First-principles data

Within DFT (PBEsol), Al3As2P [P3m1, trigonal] is found to have a hole mass (harmonic mean over directions) of 0.267 m_e.

cubic strontium stannate [Pm-3m, cubic] (at 8 GPa) was studied in WC (remark: doubtful), where its hole mass (harmonic mean over directions) equals 0.972 m_e.